Calculated properties

PBEsol ΔSCF on HSE06 geometries predicts that an N atom (bonded to 3 Si at 1.77 to 1.81 Å; 1.5 Å from the defect's centre; 1.9 Å into the Si from the interface) at a Si vacancy (charge 0; 2.5 Å into the Si from the interface) in a stack of Si3N4 on Si(001) (remark: atoms' shifts narrowly missed their lab check; one small model of the interface; atoms move off their sites; includes this model's interface dipole) has a N 1s CLS vs. mean BE inside defect-free a-Si₃N₄ of -0.26 eV, a nitrogen 1s chemical shift excluding final-state screening, referred to the average photoemission line inside the amorphous Si₃N₄ film without the defect of 0.70 eV and a final-state term in ΔEB(N 1s), taking the interior mean of the defect-free amorphous Si₃N₄ as zero of -0.96 eV.
binary-encounter-Bethe (BEB) theory on G0W0 levels//ωB97X-D3(BJ) gives gaseous C6F5 (name: pentafluorophenyl radical) (remark: not checked against measurements) a Maxwellian-averaged ionization rate coefficient at an electron temperature of 2 eV of 1.8e-16 m³/s, a Maxwellian-averaged ionization rate coefficient at an electron temperature of 3 eV of 1.6e-15 m³/s, a Maxwellian-averaged ionization rate coefficient at an electron temperature of 5 eV of 1.2e-14 m³/s and a Maxwellian-averaged ionization rate coefficient at an electron temperature of 10 eV of 7.6e-14 m³/s.